{"formula": "SrMo4O12", "sg": "Im-3m", "xc": "r2SCAN+U", "density of states at the Fermi level [per eV per atom]": 0.17}
{"formula": "monoclinic LaFeZn11", "sg": "C2/m", "xc": "r²SCAN", "density of states at the Fermi level [per eV per atom]": 0.29}
{"formula": "hexagonal Ca2Au2AsP", "sg": "P-6m2", "xc": "r²SCAN", "density of states at the Fermi level [per eV per atom]": 0.030}
{"formula": "monoclinic Ba2LaIrO6", "sg": "C2/m", "xc": "r²SCAN", "density of states at the Fermi level [per eV per atom]": 0.34}